Simulation summary

When the (10-11) surface of Ta4Mo in R-3m (11.5 Å film) is calculated with TM, the DOS near EF (about ±0.2 eV) is 1.030 states/eV per atom.

When a neutral O interstitial defect (O(i)) in hexagonal Mg14 Sb1 Si1 in P-6m2, no. 187 (32-atom cell, from the pure elements) is calculated with vdW-DF-cx (remark: doubtful: it includes the strain energy of another functional's geometry), the formation enthalpy is -4.56 eV.

We ran r2SCAN on hexagonal La1 Nb1 Si3(11-20) surface in P63/mmc, no. 194 (12.4 Å film) and found that its surface energy γ is 1.66 J/m².

When cubic Au1 Sn1(110) surface in Pm-3m, no. 221 (14.8 Å film) is calculated with HSE06, the calculated band-gap energy is 0.00 eV. When bulk Au1 Sn1 (B8_1, P63/mmc) is measured, the band gap is 0 eV (a metal, no gap).

When FeSi2 in P4/mmm is calculated with r2SCAN, the length of lattice vector a is 2.681 Å and the length of lattice vector c is 5.105 Å. In experiments on it, a = 2.69, c = 5.14 Å (α, tetragonal, Fe-deficient, many Fe vacancies).

We ran r2SCAN+rVV10 on neutral Zn on the Al site (Zn(Al)) (next to 4 Ag, 3 Al and 5 Zn) in triclinic Ag3 Al4 Zn4 in P-1, no. 2 (33-atom cell) and found that its DOS near EF (about ±0.4 eV) is 0.290 states/eV per atom.

We ran HSE06 on a neutral Zr vacancy (3-fold site) in Zr4Sb2AsP in P-3m1 (32-atom cell, from the pure elements) (remark: doubtful: it includes the strain energy of another functional's geometry) and found that its formation enthalpy is 4.05 eV.

When Pd2AgAuSb8 in I4/mmm is calculated with rMS-RPBEl, the DOS near EF (about ±0.4 eV) is 0.400 states/eV per atom.

When Si replacing Sn (Si(Sn)) in cubic BaSnO3 (1 in 8) is calculated with PBEsol, the substitutional energy is -1.74 eV.

We ran PBEsol on trigonal Cs2 F6 Pb1(11-20) surface in P-3m1, no. 164 (12.8 Å film) and found that its surface energy γ is 0.24 J/m².

We ran PBEsol+DMFT on rhombohedral Co4 Ir3 Rh1(11-20) surface in R3m, no. 160 (5.3 Å film) and found that its highest long-lived on-site d-electron moment in the paramagnetic (PM) phase is 1.368 Bohr magnetons, its largest instantaneous d-electron local moment is 1.804 Bohr magnetons and its quasi-particle mass in units of the bare band mass is 2.673.

When a neutral Ga vacancy in SrGa2S2Se2 in Cccm (42-atom cell, from the pure elements) is calculated with r2SCAN, the formation enthalpy is 4.69 eV.

When orthorhombic Ag1 Bi3 Br2 O4(110) surface in Amm2, no. 38 (3.9 Å film) is calculated with r2SCAN, the electron affinity (EA) is 3.67 eV.

We ran vdW-DF-cx on tetragonal Co1 Pd1 Pt1 V1 in I-4m2, no. 119 (remark: doubtful) and found that its magnetic moment is 0.12 Bohr magnetons per atom.

We ran PBEsol on a (101)-oriented slab of Al1 Ta2 (about 10 Å thick, with Ga for the outermost Al) and found that its DOS near EF (about ±0.2 eV) is 0.819 states/eV per atom.

We ran BEEF-vdW on a neutral Pd vacancy (site 3 of 3) in Sr2Pd4GeAs3 in P-4m2 (30-atom cell) and found that its DOS near EF (about ±0.4 eV) is 0.518 states/eV per atom.

We ran WC on hexagonal Sb2 Zn1 Zr6 in P-62m, no. 189 and found that its DOS near EF (about ±0.4 eV) is 0.783 states/eV per atom.

We ran HSE06 on I replacing Te (I(Te)) (site 2 of 2) in monoclinic Nb2 Te1 in C2/m, no. 12 (1 in 12) and found that its DOS near EF (about ±0.4 eV) is 0.452 states/eV per atom.

We ran PBEsol on Te replacing Ag (Te(Ag)) in orthorhombic AgCNS (1 in 8) and found that its M_tot per cell is 1 Bohr magnetons and its largest single-site spin moment (m_max) is 0.161 Bohr magnetons.

We ran HSE06 on orthorhombic Ge3 Sc1(001) surface in Cmcm, no. 63 (9.5 Å film) and found that its calculated band-gap energy is 0.00 eV.

When the (001) surface of Hf2Nb2C3 in C2/m (10.7 Å film) is calculated with HSE06, the calculated band-gap energy is 0.00 eV.

We ran PBEsol on Rb2As2SSe3 in P1 and found that its calculated max. energy gap near EF is 1.451 eV and its calculated occupied-unoccupied gap is 1.451 eV.

We ran PBEsol on Ag replacing Pd (Ag(Pd)) in orthorhombic Ca2 Pd1 Pt1 Sn4 in Amm2, no. 38 (1 in 4) and found that its DOS near EF (about ±0.4 eV) is 0.346 states/eV per atom.

When cubic ordered CoAl0.75Ga1.25 in P-43m, no. 215 is calculated with SCAN, the calculated band-gap energy is 0.00 eV.